First-principles data

1. CaPd2Sn (space group Pmmn): GGA-PBEsol bulk modulus 48 GPa
2. PtFeZr2Sb2 (space group I-42d): MACE-MPA-0 (machine-learned potential) bulk modulus 151 GPa
3. SnZn3Pb4Se4Te4 (space group C2/m): MACE-MPA-0 (machine-learned potential) bulk modulus 26 GPa
4. Al3GaIn3N7 (space group Cm): PET-OMAD-S (machine-learned potential) bulk modulus 162 GPa
5. AlCo2Mo (space group P4/mmm): GGA-PBEsol bulk modulus 236 GPa
6. Ni4Co3Mo (space group I4/mmm): GGA-PBEsol bulk modulus 247 GPa
7. Bi2Ti (space group I4/mcm): MACE-MPA-0 (machine-learned potential) bulk modulus 65 GPa
8. Al4InP4As (space group R3m): PET-OMAD-S+D3(BJ) (machine-learned potential) bulk modulus 80 GPa